First-principles data

1. InGaZnO4 (space group P2/m), vanadium dopant on a Ga site, Ga and Zn ordered in rows, charge +1, spin 1/2, about Cs symmetry, nucleus: V with 5 O at 1.71 to 2.12 Å, part of the defect and with the most spin: DD-PBE0 on HSE06 geometries (remark: transition-metal guests' couplings missed their lab check; the orbital term is left out, and may be large) isotropic ⁵¹V hyperfine coupling a -121 MHz, axial ⁵¹V hyperfine coupling b (A∥ = a + 2b) -111 MHz